[PBEsol] intermetallic Mg₉GaSn₂ (P4/mmm, No. 123), In dopant on a Sn site (In_Sn), 1 out of 8: near-Fermi-level density of states (DOS, window half-width ≈ 0.4 eV) = 0.386 states/eV per atom
[BEEF-vdW] intermetallic Pt₂Au₂Mg₃Ag (R3̄m, No. 166) (remark: doubtful: it includes the strain energy of another functional's geometry): energy relative to the composition-weighted average of PtAuAg₂ and PtAuMg₂ in their R3̄m forms = -19.64 meV per atom
[PBEsol] intermetallic Sc₄PtAu₂Zn (R3̄m, No. 166), Ni dopant on a Pt site (Ni_Pt), 1 out of 4: near-Fermi-level density of states (DOS, window half-width ≈ 0.4 eV) = 0.750 states/eV per atom
[HSEsol] YTlSeTe (P6̄m2, No. 187), (112̄0) face, 10.5 Å thick layer: calculated energy gap = 2.00 eV
[SevenNet-l3i5 (machine-learned potential)] ScPdNiGa (F-43m): cell volume per atom = 15.1 Å³/atom
[PBEsol] CoAg2Al2 (I4mm), Ga substituting for Al (12-fold site), 1 in 10: near-Fermi-level density of states (DOS, window half-width ≈ 0.4 eV) = 0.502 states/eV per atom, spin polarization near E_F = -5.46 %, net spin magnetization integrated over the cell = 1.676 μ_B, maximum site-projected spin moment = 0.372 μ_B
[r2SCAN] Fe5Pt3Pd2 (P4/mmm): cell volume per atom = 13.8 Å³/atom
[PBEsol] NaSi₃Ge₃ (Cmc2₁, No. 36): near-Fermi-level density of states (DOS, window half-width ≈ 0.4 eV) = 0.246 states/eV per atom, frequency of the highest optical mode at Γ in the computed cell = 430.2 cm⁻¹
[WC] intermetallic V₄Pt₅Au (P4/mmm, No. 123), (110) face, 7.6 Å thick layer: near-Fermi-level density of states (DOS, window half-width ≈ 0.2 eV) = 1.239 states/eV per atom
[r2SCAN] beryllium mercury telluride (BeHg₅Te₆) (Cm, No. 8), Ag dopant on a Hg site (Ag_Hg) (site 1 of 3), 1 out of 15: ΔE_sub = 0.49 eV
[r²SCAN+D4] strontium copper gallium silicide (SrCuGaSi₂) (I4̄m2, No. 119), neutral interstitial C atom (Cᵢ), supercell of 25 atoms: near-Fermi-level density of states (DOS, window half-width ≈ 0.4 eV) = 0.264 states/eV per atom
[HSE06] magnesium titanium oxide (MgTi₄O₈) (F4̄3m, No. 216), (001) face, 4.2 Å thick layer: near-Fermi-level density of states (DOS, window half-width ≈ 0.2 eV) = 0.105 states/eV per atom
[r2SCAN] BaMg2O3 (Immm), (100) surface, 5.3 Å film: E_vac − E_VBM = 4.23 eV
[r²SCAN+D4] intermetallic Sr₃Ag₃Zn₈ (C2/m, No. 12), Al dopant on a Zn site (Al_Zn) (5-fold site), 1 out of 16 (remark: doubtful: it includes the strain energy of another functional's geometry): ΔE_sub = -0.06 eV
[PBEsol] Ru2IrO6 (P-3m1) (remark: without LO-TO splitting): ω_max(Γ) = 599 cm⁻¹
[SevenNet-0 (machine-learned potential)] intermetallic Zr₄NiZn₃ (P4/mmm, No. 123): formation energy from the elements = -0.28 eV atom⁻¹
[PBEsol] tantalum vanadium carbide (Ta₄V₂C₃) (P3m1, No. 156), neutral native vanadium interstitial, 36-atom supercell, referenced to the pure elements: ΔE_f = 4.66 eV
[HSE06] intermetallic SrMgLaIn (P4mm, No. 99), (110) face, 11.1 Å thick layer (remark: doubtful: it includes the strain energy of another functional's geometry): surface formation energy = 0.65 J m-2
[r²SCAN+rVV10] potassium lead tin selenide (K₂PbSn₂Se₄) (C2/m, No. 12), (010) face, 8.3 Å thick layer: electron affinity (EA) = 2.49 eV
[r2SCAN] intermetallic Fe₃CoAl₄ (P4/mmm, No. 123), Pb dopant on an Al site (Pb_Al) (next to 4 Co and 4 Fe), 1 out of 16 (remark: doubtful: it includes the strain energy of another functional's geometry): ΔE_sub = 3.47 eV
[PBEsol] GeCu2O4 (C2/c), F substituting for O, 1 in 16 (remark: doubtful: it relaxed to a cell whose proportions differ from the given one's by over 8%): net spin magnetization integrated over the cell = 0.052 μ_B, maximum site-projected spin moment = 0.549 μ_B
[evGW0@r²SCAN] PtN2 (Pa-3): calculated max. energy gap near E_F = 2.223 eV, calculated occupied-unoccupied gap = 2.223 eV
[vdW-DF3-opt1] lanthanum indium germanide (La₃In₂Ge) (P3̄m1, No. 164), (101̄0) face, 14.0 Å thick layer: calculated energy gap = 0.00 eV
[HSE06] In₃Al₂N₃As₂ (Cm, No. 8): near-Fermi-level density of states (DOS, window half-width ≈ 0.4 eV) = 0.034 states/eV per atom
[HSE06] intermetallic Ba₈AuAg₃ (R3̄m, No. 166): near-Fermi-level density of states (DOS, window half-width ≈ 0.4 eV) = 0.884 states/eV per atom
[HSE06] TlCdSbBr6 (P312), (11-20) surface, 10.7 Å film: calculated minimum direct band gap = 3.722 eV
[r²SCAN+SOC] intermetallic IrPt₈ (I4/mmm, No. 139), (001) face, 3.9 Å thick layer: near-Fermi-level density of states (DOS, window half-width ≈ 0.2 eV) = 1.344 states/eV per atom
[HSE06] Sc8As4S3 (C2/m), Ti substituting for Sc (next to 2 As and 3 S), 1 in 16: near-Fermi-level density of states (DOS, window half-width ≈ 0.4 eV) = 0.335 states/eV per atom
[PBEsol] intermetallic RhPt₂ (I4/mmm, No. 139), neutral interstitial H atom (Hᵢ), supercell of 27 atoms: near-Fermi-level density of states (DOS, window half-width ≈ 0.4 eV) = 1.520 states/eV per atom
[HISS] calcium iodide (CaI₂), Br dopant on an I site (Br_I) in a sheet, 1 out of 24: electron affinity (EA) = 2.28 eV
[SCAN+rVV10] intermetallic CaYAgIn (F4̄3m, No. 216), neutral Ag-on-Ca antisite (Ag_Ca), supercell of 32 atoms: near-Fermi-level density of states (DOS, window half-width ≈ 0.4 eV) = 0.504 states/eV per atom
[r2SCAN] Co3Ni (I4/mmm): stiffness matrix element C12 = 183.9 GPa, stiffness matrix element C13 = 181.6 GPa, stiffness matrix element C33 = 303.8 GPa, stiffness matrix element C44 = 159.7 GPa, maximum site-projected spin moment = 1.978 μ_B, Poisson's ratio (Voigt–Reuss–Hill average) = 0.296